When KH₂Cl₃ in C2/c, No. 15 is calculated with r2SCAN+SOC, the r2SCAN-calculated gap including spin-orbit effects is 6.21 eV.
We ran DFT-r2SCAN on Ca₂Os₂O₇ in C2, No. 5 and found that its convex hull distance ΔE_hull is 0.0 meV per atom, its cohesive energy of the solid is 5.68 eV atom⁻¹, its crystallographic density D_x is 7.03 g/cc and its E_form (SOC) is -2.024 eV atom⁻¹.
When Ca₃Se₂S in Immm, No. 71 is calculated with DFT-HSE06, the theoretical VBM–CBM gap is 3.03 eV.
When Ca₃Rh₂Ge₃O₁₂ garnet is calculated with DFT-r2SCAN, the electron density-of-states effective mass is 13 m_0, the effective conduction band density of states (300 K) is 1.1e+21 per cm³, the energy separation to the next conduction band is 0.00 eV, the hole effective mass m_h* is 4.8 m_0, the DOS effective mass m*_DOS (holes) is 7.0 m_0 and the N_v at 300 K is 4.6e+20 per cm³.